When Bi3O2S2Cl [I4mm] is calculated with r²SCAN+rVV10, the atomic volume is 20.9 Å3/atom.
We ran r²SCAN+rVV10 on ZrS$_{3}$C$_{2}$N$_{2}$ [C2/m] and found that its atomic volume is 21.5 Å3/atom.